According to RPBE//rev-vdW-DF2, the reaction Ti(CH3)* + H* → Ti* + CH4* on N/Ti-terminated TiN(100) (remark: the saddle is only one stage's, and another may be higher; a lower minimum lies just before the saddle; DFT didn't follow the whole path) has an activation barrier from the separately adsorbed reactants of 0.07 eV. According to r²SCAN+rVV10//rev-vdW-DF2, cyclo[CH(O)CH2CH2CHCHCH]* + O* → cyclo[CCHCH(O)CH2CH2CH]* + OH* on W(110) (remark: the same calculation in rev-vdW-DF2 missed its lab check) has an activation barrier from the separately adsorbed reactants of 1.62 eV. According to RPBE//rev-vdW-DF2, the reaction between adsorbed Al(CH3CH(CH2)CH3)2 and adsorbed RuCl4 yielding Al(CH3CH(CH2)CH3)2Cl and RuCl3 adsorbates on aluminum-terminated RuAl(100) (remark: the barrier may be too low, as DFT didn't follow the whole path) has an activation barrier from the separately adsorbed reactants of 0.55 eV. According to rev-vdW-DF2, cyclo[C(CH)CHCHCHCH]* + O* → cyclo[C(C)CHCHCHCH]* + OH* on Rh(211) (remark: this method missed its lab check) has an activation barrier from the separately adsorbed reactants of 0.80 eV. According to rev-vdW-DF2, PtF6* + H* → PtF5* + HF* on the Si-terminated PtSi(011) surface (b < a < c) (remark: this method missed its lab check; the path may rise further; only an estimate, as no saddle converged; further bonds break past the saddle) has an activation barrier from the separately adsorbed reactants of 1.03 eV. At the RPBE//rev-vdW-DF2 level, CH2* + O* → CH* + OH* on Mo(321) shows an activation barrier from the separately adsorbed reactants of 1.01 eV. According to r²SCAN+rVV10//rev-vdW-DF2, the surface reaction NbI2* + H* → NbI* + HI* on the Si-terminated NbSi2(10-12) surface (remark: the same calculation in rev-vdW-DF2 missed its lab check; the surface itself rearranges; a lower path, on which other bonds change too, may exist) has an activation barrier from the separately adsorbed reactants of 2.63 eV. According to r²SCAN+rVV10//rev-vdW-DF2, *Rh(CH3)Cl2 + *H → *RhCl2 + *CH4 on the mixed Al/Rh-terminated RhAl(110) surface (remark: the same calculation in rev-vdW-DF2 missed its lab check) has an activation barrier from the separately adsorbed reactants of 0.75 eV. According to r²SCAN+rVV10//rev-vdW-DF2, Al(CH3)2Cl* + TiCl4* -> Al(CH3)2Cl2* + TiCl3* on γ-TiAl(110) with Al termination (remark: the same calculation in rev-vdW-DF2 missed its lab check; the energy of spin polarization is rev-vdW-DF2's; only an estimate, as no saddle converged; the slab's lower magnetic state isn't used) has an activation barrier from the separately adsorbed reactants of 1.14 eV. According to optB88-vdW//rev-vdW-DF2, the surface reaction Ta(CH3O)5* + H* → Ta(CH3O)4* + CH3OH* on the Al-terminated Al3Ta(110) surface (remark: the same calculation in rev-vdW-DF2 missed its lab check) has an activation barrier from the separately adsorbed reactants of 1.78 eV. At the RPBE//rev-vdW-DF2 level, *Hf(NH)Cl4 + *H → *Hf(NH)Cl3 + *HCl on the mixed Hf/N-terminated HfN(100) surface (remark: the program warned about an electronic state; only an estimate, as no saddle converged; a reactant or product has no intact minimum) shows an activation barrier from the separately adsorbed reactants of 2.72 eV. According to RPBE//rev-vdW-DF2, the reaction RuCl4* + H* → RuCl3* + HCl* on Ru(0001) (remark: probably too high; only an estimate, as no saddle converged; the top lies below the separated reactants or products) has an activation barrier from the separately adsorbed reactants of 1.60 eV. According to optB88-vdW//rev-vdW-DF2, *CoCl2 + *H → *CoCl + *HCl on the mixed Co/Si-terminated CoSi(100) surface (remark: the same calculation in rev-vdW-DF2 missed its lab check) has an activation barrier from the separately adsorbed reactants of 1.62 eV. According to optB88-vdW//rev-vdW-DF2, the surface reaction MoCl* + H* → Mo* + HCl* on the Si-terminated Mo3Si(110) surface (remark: the same calculation in rev-vdW-DF2 missed its lab check) has an activation barrier from the separately adsorbed reactants of 1.78 eV. At the RPBE//rev-vdW-DF2 level, adsorbed NH3 + adsorbed O → adsorbed NH2 + adsorbed OH on Al-terminated θ-CuAl2(001) shows an activation barrier from the separately adsorbed reactants of 1.01 eV. At the optB88-vdW//rev-vdW-DF2 level, the reaction MoH* + H* → Mo* + H2* on Mo/N-terminated β-Mo2N(001) (remark: the same calculation in rev-vdW-DF2 missed its lab check; only an estimate, as no saddle converged) shows an activation barrier from the separately adsorbed reactants of 0.99 eV. At the rev-vdW-DF2 level, the reaction MoCp2* + H* → Mo(Cp)* + CpH* on Si-terminated tetragonal MoSi2(112) (remark: this method missed its lab check; the surface itself rearranges; the saddle is only one stage's, and another may be higher; DFT didn't follow the whole path) shows an activation barrier from the separately adsorbed reactants of 1.23 eV. At the optB88-vdW//rev-vdW-DF2 level, CH2CHCO* + O* → CHCHCO* + OH* on Co(0001) (remark: the same calculation in rev-vdW-DF2 missed its lab check) shows an activation barrier from the separately adsorbed reactants of 1.14 eV. At the rev-vdW-DF2 level, the reaction SiF* + H* → HF* + Si* on Ni/Si-terminated NiSi(010) (axes b < a < c) (remark: this method missed its lab check) shows an activation barrier from the separately adsorbed reactants of 2.26 eV. At the optB88-vdW//rev-vdW-DF2 level, the reaction CH2CN* + O* → CHCN* + OH* on Cu(111) (remark: the same calculation in rev-vdW-DF2 missed its lab check) shows an activation barrier from the separately adsorbed reactants of 0.90 eV. According to RPBE//rev-vdW-DF2, the conversion of adsorbed TiCl4 and adsorbed SiI3 into adsorbed TiCl3 and adsorbed SiClI3 on Si-terminated C54-TiSi2(111) (remark: further bonds break past the saddle) has an activation barrier from the separately adsorbed reactants of 0.90 eV. According to rev-vdW-DF2, the reaction of Al(CH3)* with H* forming Al* and CH4* on Al/Ni-terminated NiAl(110) (remark: this method missed its lab check) has an activation barrier from the separately adsorbed reactants of 1.85 eV. At the optB88-vdW//rev-vdW-DF2 level, the reaction TiI4* + Si* → TiI3* + SiI* on Si-terminated TiSi(210) (axes b < c < a) (remark: the same calculation in rev-vdW-DF2 missed its lab check) shows an activation barrier from the separately adsorbed reactants of 0.22 eV. According to rev-vdW-DF2, the reaction Ir(Cp)* + O* → Ir(cyclo[CCHCHCHCH])* + OH* on Ir(211) (remark: this method missed its lab check) has an activation barrier from the separately adsorbed reactants of 1.16 eV. According to RPBE//rev-vdW-DF2, the reaction of adsorbed SiN(CH3)2 with adsorbed H to give adsorbed HN(CH3)2 and adsorbed Si on the Si-terminated (112) surface of tetragonal WSi2 (remark: the saddle is only one stage's, and another may be higher; DFT didn't follow the whole path) has an activation barrier from the separately adsorbed reactants of 1.10 eV.